gaseous ZnF2, name: zinc difluoride / ωB97M-V//ωB97X-D3(BJ) / weight of Zn-centered 4s orbitals in the relaxed anion's excess-electron orbital: 62 % / weight of F-centered 2p orbitals in the relaxed anion's excess-electron orbital: 14 % / fraction of the relaxed anion's excess-electron orbital outside the occupied free-atom shells: 21 % / rms radius of the anion orbital holding the extra electron after geometry relaxation: 1.9 Å
Mo(110) with half a monolayer of O adsorbed at three-fold hollows in a (2×1) pattern, C atom (in CH3S; bonded to 3 H and S) of reacted MeSH (split into CH3S (on Mo) and H (on Mo)), adsorbed at an areal density of 0.89/nm² / PBEsol ΔSCF on r²SCAN+rVV10 geometries (remark: its lab check passed, but had no case like this; other products may be lower) / Fermi-referenced C 1s XPS binding energy calibrated to a single measured peak: 284.54 eV